| Formula | Case | Functional | Remark | Ns↑ − Ns↓ in the atom's PAW sphere [electrons] | p-orbital spin population in the atom's PAW sphere [electrons] | Atomic d spin population ρd within the PAW radius [electrons] |
|---|---|---|---|---|---|---|
| a-InGaZnO4 (low density, 4.75 g/cc) | Ga atom (neighbours O at 1.82, 1.82 and 1.88 Å; nearest metal In at 3.14 Å; 1.74 Å from the defect) with the most spin in its sphere at an O vacancy (charge +1; the missing O was bonded to 2 In and 1 Ga; nearest metals Ga at 1.7 Å, In at 2.3 Å, In at 2.3 Å, Ga at 3.3 Å and Zn at 3.3 Å) | HSE06 on r2SCAN geometries | a learned potential made the glass; this form is never the stable one in HSE06 | 0.105 | 0.087 | 0.008 |